Task: estimate the r2SCAN result for Ru2ZrSn (Fm-3m).
Answer: mean on site force constant (Ru) 195 N/m, mean on site force constant (Zr) 211 N/m and mean on site force constant (Sn) 191 N/m